Simulation summary

| formula | system | functional | remark | ΔE<sub>relax</sub> (anion, neutral geometry → anion geometry) [eV] |
|---|---|---|---|---|
| gaseous Nb(NtBu)Br2 | name: dibromo(tert-butylimido)niobium | ωB97M-V//ωB97X-D3(BJ) | spin-contaminated | -0.29 |
| gaseous WF5(OtBu) | name: (tert-butoxo)pentafluorotungsten | ωB97M-V//ωB97X-D3(BJ) | - | -0.55 |
| gaseous Se(vinyl) | name: vinylselenium | ωB97M-V//ωB97X-D3(BJ) | - | -0.05 |
| gaseous Mo(CO)(PF3) | name: carbonyl(trifluorophosphine)molybdenum | ωB97M-V//ωB97X-D3(BJ) | a ground state's spin is unsure; spin-contaminated | -0.24 |
| gaseous Mo(OH)3 | name: trihydroxomolybdenum | ωB97M-V//ωB97X-D3(BJ) | - | -0.20 |
| gaseous VO(NH2) | name: amidooxovanadium | ωB97M-V//ωB97X-D3(BJ) | - | -0.09 |
| gaseous CuF(dmap) | name: (1-dimethylamino-2-propoxo)fluorocopper | ωB97M-V//ωB97X-D3(BJ) | - | -0.58 |
| gaseous IrO2H2 | name: dihydridodioxoiridium | ωB97M-V//ωB97X-D3(BJ) | a ground state's spin is unsure; spin-contaminated | -0.45 |